First-principles data

formula; space group; system; method; remark; result
CoNiZnGe; I-4m2; -; hybrid DFT (HSE06); -; lowest q = 0 optical phonon frequency ν_opt (minus sign if imaginary) 125.5 cm⁻¹
ordered Cd0.125Zn0.875Se0.25Te0.75; Pmm2; (010) in-plane biaxial strain of -1.6%; hybrid DFT (HSE06); -; computed bandgap 1.89 eV
Li4OI2; I4/mmm; -; PET-OMAD-S (machine-learned potential); -; bulk modulus B 28 GPa
Ti3Te; Pm-3n; -; DFT (PBEsol); without LO-TO splitting; maximum zone-center phonon frequency (no LO-TO splitting) 277 cm⁻¹